Compound	Space group	Functional	Energy of formation [eV/atom]
hexagonal ZnCa₂O₃	P-6m2, hexagonal	DFT-r2SCAN	-2.53
hexagonal ReMoS₄	P-6m2, hexagonal	rVV10	-0.66